First-principles data

ZrSiC2 [P6_3mc]; DFT-PBEsol; V/N: 13 Å³ per atom
ZrMo5N6 [C2/m]; DFT-PBEsol; mean density of states in a window of roughly ±0.4 eV centred on EF: 0.387 states/eV per atom